First-principles data

## monoclinic Mg2HfZrSb4 (P2/m, No. 10)
PET-MAD-S 1.6 (machine-learned potential) results
mean atomic volume: 25.9 Å³ per atom

## tetragonal ScTi3P2 (I4mm, No. 107)
DFT-r2SCAN results
mean atomic volume: 15.6 Å³ per atom

## Rb3AsS4 (I-43m)
DFT-r2SCAN results
calculated smallest direct gap: 2.575 eV

## monoclinic TiVN2 (C2/m, No. 12), +0.75% uniaxial deformation along [001]
LAK results
electronic density of states near the Fermi level (within about 0.2 eV): 0.310 states/eV per atom

## cubic ZrPdAuIn (F-43m, No. 216)
r²SCAN-L results
heat of formation: -0.57 eV/atom

## tetragonal Sr2Zn4GeSi3 (P-4m2, No. 115), +1% biaxial strain parallel to (001)
PET-MAD-S 1.6 (machine-learned potential) results
mean atomic volume: 19.6 Å³ per atom

## TaRuCoGa (F-43m), -2% biaxial strain in the (111) plane
OFR2 results
net spin moment: 0.25 μB per atom

## trigonal Ti4TaCrC4 (P3m1, No. 156)
DFT (LDA) results
electronic density of states near the Fermi level (within about 0.2 eV): 0.542 states/eV per atom

## tetragonal Fe7Pt3PdNi3 (P4mm, No. 99)
PET-OMat-S (machine-learned potential) results
arithmetic mean of the Voigt and Reuss shear moduli: 98.65 GPa
E_VRH: 249.7 GPa
elastic stiffness constant C11: 351.8 GPa
elastic stiffness constant C12: 46.84 GPa
elastic stiffness constant C13: 133.5 GPa
elastic stiffness constant C33: 264.9 GPa

## rhombohedral In2Ga3Al2P7 (R3m, No. 160), ε = +1.5% along [1-100], all other strain components zero
DFT-r2SCAN results
calculated energy gap: 1.38 eV

## trigonal In2Fe2STe3 (P3m1, No. 156)
r²SCAN+D3(BJ) results
electronic density of states near the Fermi level (within about 0.2 eV): 0.267 states/eV per atom
spin polarization near EF: 80.42 %
maximum site-projected spin moment: 2.928 μB

## monoclinic PdAgCu3 (C2/c, No. 15)
DFT-PBEsol results
min. optical phonon freq. at Γ (imag. as negative): 39.64 1/cm

## monoclinic Pt2NiAgGa4 (Pm, No. 6)
DFT-HSE06 results
mean atomic volume: 15.5 Å³ per atom

## tetragonal SrMgCr2O8 (I-4m2, No. 119)
LAK results
calculated smallest direct gap: 2.408 eV

## cubic Ta6IrRh (Pm-3, No. 200)
MACE-MPA-0 (machine-learned potential) results
remark: without LO-TO splitting
top zone-centre optical mode: 194 1/cm

## triclinic C8H6N2O2Te4 (P-1, No. 2), -1.5% biaxial strain parallel to (010)
r²SCAN-L results
calculated energy gap: 0.00 eV

## tetragonal carbon disulphide (P4_2/mnm, No. 136)
DFT (LDA) results
min. optical phonon freq. at Γ (imag. as negative): 50.66 1/cm

## monoclinic Ru2Co3Ni (Pm, No. 6)
optPBE-vdW results
electronic density of states near the Fermi level (within about 0.4 eV): 1.331 states/eV per atom
spin polarization near EF: -14.31 %
maximum site-projected spin moment: 1.654 μB

## monoclinic C6H6N2OS2 (P2_1, No. 4), P = 1 GPa
DD-PBE0 results
calculated smallest direct gap: 3.620 eV

## tetragonal LiMnAs (P4/nmm, No. 129)
DFT-PBEsol results
remark: not the ground state
heat of formation: -0.29 eV/atom

## monoclinic NbSeS (Pm, No. 6)
PET-OMat-S (machine-learned potential) results
remark: doubtful: it includes the strain energy of another functional's geometry
heat of formation: -0.91 eV/atom

## Sn3Ge2Si3 (P3m1), at 1 GPa
DFT-HSE06 results
electronic density of states near the Fermi level (within about 0.2 eV): 0.114 states/eV per atom

## orthorhombic VMoB3 (Amm2, No. 38), ordering with Amm2 symmetry, 56% of pairs unlike
MACE-MPA-0 (machine-learned potential) results
E − E(C2/m ordering): -10.82 meV per atom

## cubic NiRu (Pm-3m, No. 221)
DFT (LDA) results
mean atomic volume: 11.6 Å³ per atom

## half-Heusler ErPdBi
PBEsol+SOC results
electronic density of states near the Fermi level (within about 0.2 eV): 2.570 states/eV per atom
maximum site-projected spin moment: 2.422 μB
magnitude of the largest atomic orbital magnetic moment: 3.345 μB

## rhombohedral BeCd6Te7 (R3, No. 146), in the unit cell of BeHg6Te7
DFT-PBEsol results
mean NN distance: 2.683 Å
average distance from the Cd site to its 4 nearest neighbors: 2.813 Å

## tetragonal WRu4 (I4/m, No. 87)
SevenNet-l3i5 (machine-learned potential) results
incompressibility: 293 GPa

## cubic CuNb (Pm-3m, No. 221)
DFT-r2SCAN results
remark: without LO-TO splitting
top zone-centre optical mode: 160 1/cm

## rhombohedral Hg2Mg3SSe4 (R3m, No. 160), +2.4% uniaxial deformation along [0001]
r²SCAN+D3(BJ) results
calculated energy gap: 0.49 eV

## monoclinic SnGe4S5 (C2/m, No. 12)
DFT-PBEsol results
mean atomic volume: 19.9 Å³ per atom

## AgHg2ScSe2S2 (P1)
DFT-PBEsol results
remark: doubtful
harmonic mean of the directional hole effective masses: 1.179 m₀

## tetragonal PbMgPF (P4/nmm, No. 129)
LDA (VWN) results
harmonic mean of the directional hole effective masses: 0.944 m₀